Computed values

1. Pt migration along the Σ5 (310)[001] symmetric tilt grain boundary in fcc Rh: RPBE (remark: the same calculation in r2SCAN missed its lab check; may depend on the cell's width) activation enthalpy of diffusion in the [001] direction, including any defect formation enthalpy 1.44 eV, activation energy in the easiest direction minus the bulk value -1.92 eV, minimum Q_gb plus segregation energy, relative to lattice diffusion -2.08 eV
2. diffusive transport of fluorine along the Σ5[001](310) symmetric tilt GB in tungsten (bcc): r2SCAN meta-GGA (remark: this method missed its lab check) activation enthalpy of diffusion in the [001] direction, including any defect formation enthalpy 0.60 eV, activation enthalpy of diffusion in the [1-30] direction, including any defect formation enthalpy 1.50 eV, activation energy in the easiest direction minus the bulk value -0.35 eV, minimum Q_gb plus segregation energy, relative to lattice diffusion -3.26 eV
3. carbon grain boundary diffusion in fcc copper at the Σ9 (221)[1-10] symmetric tilt GB: RPBE (remark: the same calculation in r2SCAN missed its lab check) activation enthalpy of diffusion in the [1-10] direction, including any defect formation enthalpy 0.28 eV, activation enthalpy of diffusion in the [11-4] direction, including any defect formation enthalpy 0.98 eV, activation energy in the easiest direction minus the bulk value -0.78 eV, minimum Q_gb plus segregation energy, relative to lattice diffusion -1.20 eV
4. Mn diffusion along the coincidence interface of Cu(111) with two sheets of graphene, surface cell ratio 12:13, relative rotation 16.1°, residual graphene strain -1.5% / -1.5%: rev-vdW-DF2 (remark: the same calculation in r2SCAN missed its lab check; an idealized interface) activation enthalpy of diffusion in the [-101] direction, including any defect formation enthalpy 1.18 eV, activation enthalpy of diffusion in the [1-21] direction, including any defect formation enthalpy 1.18 eV, activation energy in the easiest direction minus the bulk value -0.62 eV, minimum Q_gb plus segregation energy, relative to lattice diffusion -0.61 eV